compound	symmetry	case	functional	remark	result
(0001) surface of β-Si3N4 bearing 6.0 NH2 and 6.0 NH per square nanometer	-	band of the symmetric N-H stretch of NH2 bonded to Hf (the higher in wavenumber of 2 such; one mode per cell) at the reacting site before the step N-HfCl(NH2)2* + NH3 → N-Hf(NH2)3* + HCl (earlier: HfCl4 binds at N-H and loses Cl as HCl, then NH3 replaces the grafted group's Cl with NH2, releasing HCl (twice)), simulation cell of 1.5 nm²	r2SCAN+rVV10	such values missed their lab check in r2SCAN+rVV10	harmonic wavenumber 3490 cm-1; anharmonic wavenumber (Morse estimate) 3331 cm-1; harmonic wavenumber with D in place of H 2524 cm-1
clean MgO(100) slab	-	band of the rock of CH3 bonded to Mg and Si (mixed with the rock of CH3 bonded to Si; the higher in wavenumber of 2 such; one mode per cell) at the reacting site after the step SiMe3(NMe2) → SiMe3* + NMe2*, simulation cell of 1.4 nm²	r2SCAN+rVV10	such values missed their lab check in r2SCAN+rVV10; the product may have lower forms	harmonic wavenumber 860 cm-1; harmonic wavenumber with D in place of H 750 cm-1
SiO2(101) (α-cristobalite, 4.9 single silanols/nm²)	-	band of the symmetric C-H stretch of CH3 bonded to N (6 modes per cell) at the reacting site before the step O-Mo(NMe2)3* → O-MoH(NMe2)2* + MeN=CH2 (earlier: Mo(NMe2)4 binds at O-H and loses NMe2 as HNMe2), simulation cell of 1.6 nm²	r2SCAN+rVV10	such values missed their lab check in r2SCAN+rVV10	harmonic wavenumber (intensity-weighted mean) 2958 cm-1; anharmonic wavenumber (Morse estimate) 2822 cm-1; harmonic wavenumber with D in place of H 2124 cm-1
AlN(10-10), with one OH on each top Al and one H on each top N	-	band of the Al-O stretch of OH bonded to Al (mixed with the motion of the slab's own bonds; one mode per cell) at the reacting site after the step O-H* + Hf(NMe2)4 → O-Hf(NMe2)3* + HNMe2, 0.9 nm² cell	DFT (PBEsol)	the product may have lower forms	harmonic wavenumber 756 cm-1
adsorbate-free Ir(111)	-	band of the skeletal bend at N bonded to two C, Hf and Ir (mixed with the Hf-N stretch of N bonded to two C, Hf and Ir; the higher in wavenumber of 2 such; one mode per cell) at the reacting site after the step Hf(NMe2)4 → Hf(NMe2)3* + NMe2*, simulation cell of 1.0 nm²	DFT (PBEsol)	such values missed their lab check in r2SCAN+rVV10; the product may have lower forms	harmonic wavenumber 520 cm-1
clean germanium (100) surface with p(2×2) dimer buckling	-	band of the C-H stretch of CH3 bonded to N (the higher in wavenumber of 2 such; one mode per cell) at the reacting site after the step Hf(NEtMe)4 → Hf(NEtMe)3* + NEtMe*, simulation cell of 1.3 nm²	rev-vdW-DF2	the product may have lower forms	harmonic wavenumber 2870 cm-1
adsorbate-free Ru(0001)	-	gain peak (mostly the umbrella of CH3 bonded to Si) in the infrared difference spectrum (after less before, reacting groups only, field normal to the surface, 20 cm-1 line width) of the step SiHMe3 → SiMe3* + H*, simulation cell of 1.0 nm²	r2SCAN+rVV10	such values missed their lab check in r2SCAN+rVV10; the product may have lower forms	harmonic wavenumber 1240 cm-1
adsorbate-free Mo(110)	-	band of the rock of CH3 bonded to O (2 modes per cell) at the reacting site before the step OMe* → O* + CH3* (earlier: OMe is adsorbed alone), simulation cell of 1.1 nm²	r2SCAN+rVV10	such values missed their lab check in r2SCAN+rVV10	harmonic wavenumber (intensity-weighted mean) 1161 cm-1; harmonic wavenumber with D in place of H 903 cm-1
wurtzite BeO	P63mc	B on Be's site next to B on Be's site, charge -2, C1 symmetry, local vibrational mode: the 2nd highest of 2	RPBE at r2SCAN's lattice	its lab check passed, but had no case like this	harmonic wavenumber 1197 cm-1
m-HfO2(001), aminated, with bridging NH2 and bridging OH densities of 3.8 and 3.8 per nm² respectively	-	band of the Hf-Cl stretch of Cl bonded to Hf (the higher in wavenumber of 2 such; one mode per cell) at the reacting site after the step N-H* + HfCl4 → N-HfCl3* + HCl, simulation cell of 1.1 nm²	r2SCAN+rVV10	such values missed their lab check in r2SCAN+rVV10; the product may have lower forms	harmonic wavenumber 362 cm-1; harmonic wavenumber with D in place of H 362 cm-1
Si(001)-(2×1) surface terminated with hydrogen except at the reaction site	-	gain peak (mostly the antisymmetric Ge-H stretch of GeH3 bonded to Ge) in the infrared difference spectrum (after less before, reacting groups only, field normal to the surface, 20 cm-1 line width) of the step Ge2H6(g) → Ge2H5* + H* (at the two atoms of one dimer (bare Ge and bare Ge)), simulation cell of 2.4 nm²	r2SCAN+rVV10	the product may have lower forms	harmonic wavenumber 2147 cm-1
hydroxylated hexagonal La2O3(0001), with 10.0 OH per nm²	-	band of the O-H stretch of weakly hydrogen-bonded OH bonded to three La (the lower in wavenumber of 2 such; one mode per cell) at the reacting site before the step O-H* + O-HfCl3* → (O)2HfCl2* + HCl (earlier: HfCl4 binds at O-H and loses Cl as HCl), 1.2 nm² cell	r2SCAN+rVV10	such values missed their lab check in r2SCAN+rVV10; one of several forms of this termination	harmonic wavenumber 3677 cm-1; harmonic wavenumber with D in place of H 2677 cm-1
hydroxylated monoclinic ZrO2(-111), with 4.5 bridging OH per nm²	-	band of the bend of OH bonded to two Zr (the lower in wavenumber of 2 such; one mode per cell) at the reacting site before the step O-HfCl3* + H2O → O-HfCl2(OH)* + HCl (earlier: HfCl4 binds at O-H and loses Cl as HCl), 1.3 nm² cell	rev-vdW-DF2	such values missed their lab check in r2SCAN+rVV10	harmonic wavenumber 709 cm-1
gallium(III) nitride	-	O–F defect pair (O_N–F_i), charge 0, Cs symmetry, local vibrational mode: the 3rd highest of 5, mainly a stretch of Ga-F, in a phonon gap	r2SCAN meta-GGA	its lab check passed, but had no case like this	harmonic wavenumber 456 cm-1; harmonic wavenumber (72-site cell, one k-point) 454 cm-1; harmonic wavenumber (¹⁸O in place of ¹⁶O at the defect's O) 456 cm-1
ZnTe	F-43m	Al on Zn's site next to N on Te's site, charge 0, C3v symmetry, local vibrational mode: the 2nd highest of 4 found about its light atoms, 2-fold degenerate	RPBE at r2SCAN's lattice	further local modes may be missing	harmonic wavenumber (64-site cell, one k-point) 438 cm-1